Simulation summary

crystal  space group  case  method  remark  result
clean GaP(110)  -  reaction As(CH3)3(g) → As(CH3)2* + CH3* (dissociative adsorption; As(CH3)2 goes to the P atom and CH3 to the Ga atom) at two bonded surface atoms (bare Ga and bare P), 1.25 nm² cell  transition-state theory on RPBE//r2SCAN+rVV10  r2SCAN+rVV10 missed its lab check on barriers; a higher saddle may lie on the way  log10 of the reaction rate per free site (s⁻¹) from the gas phase at 1 Torr and 400 °C -14.4; log10 of the reaction rate per free site (s⁻¹) from the gas phase at 1 Torr and 550 °C -11.4; log10 of the reaction rate per free site (s⁻¹) from the gas phase at 1 Torr and 700 °C -9.4; base-10 logarithm of the forward reaction rate constant (s⁻¹) from the adsorbed complex at 400 °C -3.9
AlSb (F-43m) with Te on 6.25% of the Sb sites (1.1×10²¹ cm⁻³)  -  periodic array of neutral dopants, at the undoped r2SCAN+rVV10 lattice, no spin-orbit coupling  LAK on r2SCAN geometries  not checked against measurements; the sampled k-points may miss some valleys  Fermi level relative to the conduction band minimum 0.240 eV
reaction Sc(CH3)Cp2* → ScCp2* + CH3* on Al/Sc-terminated Al3Sc(111)  -  -  harmonic transition-state theory on rev-vdW-DF2  this method missed its lab check on barriers; an adsorbate's ring lies on the surface, and has nearly left its metal  log10(kf/s⁻¹) at 200 °C 10.9; log10(kf/s⁻¹) at 300 °C 11.3; log10(kf/s⁻¹) at 400 °C 11.7
amorphous TiSi2O6  -  one HCl molecule, at one cell's bottleneck, in a ring of 3 Ti, 3 Si and 6 O atoms, centred 2.05 Å from the nearest atom of the undisturbed glass, closest contact H to O 2.16 Å  rev-vdW-DF2 on r2SCAN+rVV10 geometries  not checked against measurements; a learned potential made the glass; for the intact gas, which may also react with the glass  bottleneck energy of the easiest permeation path through the glass, relative to the permeant in vacuum 1.65 eV; diffusion barrier (highest point on the lowest-barrier path through the glass, relative to the lowest-energy site) 2.06 eV
clean RuAl(110)  -  ordered monolayer of the alkyne C20H38 (R-C≡CH → RCC* + ½ H2, R = octadecyl), molecular coverage 3.99 nm⁻², 1 per periodic cell  BEEF-vdW on rev-vdW-DF2 geometries  not checked against measurements; r2SCAN+rVV10's magnetism here may be an artefact  grafting energy per molecule from the vapour onto the ungrafted surface (favourable when negative) -2.83 eV; work function of the bare surface 4.91 eV
(2×1) Si(100) with one hydrogen atom chemisorbed on each atom of the surface dimers  -  etch step H2O2(g) → H2O (near the surface, with no covalent bond to it) + O (on the site's neighbour Si and a further Si), with the surface's Si-Si and P-Si parted (the first reaction of H2O2 near the Si-Si back bond of (*Si)2(*SiH)SiH; doped with P; P in place of a subsurface Si, two bonds from the site), 1.18 nm² surface cell  RPBE//r2SCAN+rVV10  not checked against measurements; a state is metallic, and so sensitive to the k-mesh  binding energy of the reactant to the surface (negative if bound) 0.14 eV
ZnO  -  interstitial Mg, 1×10²⁰ cm⁻³ of defects in the +2 charge state, neglecting phonon-carrier scattering  r2SCAN + T-matrix and Boltzmann transport  this method missed its lab check on dopants that give free carriers; the defect's scattering is probably a little low; rough, as an atom is too loosely held to be harmonic  average inverse phonon lifetime due to defects at 1.5 THz 5.4 ns⁻¹; average inverse phonon lifetime due to defects at 2 THz 20 ns⁻¹; average inverse phonon lifetime due to defects at 3 THz 93 ns⁻¹; average inverse phonon lifetime due to defects at 4 THz 100 ns⁻¹
gaseous InMe(OEt)  -  name: ethoxo(methyl)indium  binary-encounter-Bethe (BEB) theory on G0W0 levels//ωB97X-D3(BJ)  not checked against measurements  electron energy at which the ionization cross section peaks 76 eV
Si-doped InAlP₂ (P-4m2, 6.25% of Al sites substituted, 6.8×10²⁰ cm⁻³)  -  ordered alloy, periodically repeated neutral dopants, lattice constants fixed at the undoped r2SCAN values, no SOC  HSE06 on r2SCAN geometries  not checked against measurements  electron Fermi energy (EF − Ec) from the unperturbed host band structure at the same carrier concentration 0.297 eV; g(EF) of the undoped host in the rigid-band model at equal electron concentration 4.6e+21 per eV per cm³
Nb  Im3̄m  interstitial Mn diffusion  optB86b-vdW on r2SCAN geometries  not checked against measurements; a lower path may be missing  dissolution energy of Mn at the rate-limiting saddle point (reference: bulk manganese) 2.57 eV
NbC  Fm3̄m  Pt diffusion by exchange with a vacancy, substituting for C, as a complex with a vacant C site  optB86b-vdW on r2SCAN geometries  the same calculation in r2SCAN missed its lab check  diffusion activation energy at constant vacancy concentration 3.09 eV
gas-phase abstraction Rh(EtCp)(CO)2 + F → Rh(cyclo[C(CH2CH2)CHCHCHCH])(CO)2 + HF  -  -  ωB97X-D3(BJ)  -  C–H interatomic distance for the bond that reacts in the first reactant 1.10 Å; BO_Mayer(C–H) of the reacting bond in reactant 1 0.97; Hirshfeld atomic charge on rhodium in reactant 1 0.21 e; partial charge on the reacting carbon atom of the first reactant (Hirshfeld) -0.12 e